With r2SCAN+rVV10, we obtain for the band of the symmetric Mo-O stretch of O bonded to Mo (one mode per cell) at the reacting site after the step C-H* + MoO2Cl2 → C-MoO2Cl* + HCl on H/diamond(111) (one H on each outermost C) (A_cell = 0.9 nm²) (remark: the product may have lower forms) a band position (harmonic approximation) of 1017 cm-1 and a harmonic vibrational frequency upon H-to-D isotopic substitution of 1017 cm-1.
Calculations on interstitial O in amorphous Ga-Zn oxide (Ga:Zn = 1:1) (at a site where it rests at charge 0 as a peroxide ion, with O bonded to Zn at 1.99 Å, Ga at 2.01 Å, and O bonded to Ga at 1.89 Å) with hybrid DFT (HSE06) (remark: a learned potential made the glass; not checked against measurements, and a related check on crystals missed; one site in one model; includes a lasting rearrangement of the glass) yield an E(0/-2) - E_VBM of 1.56 eV.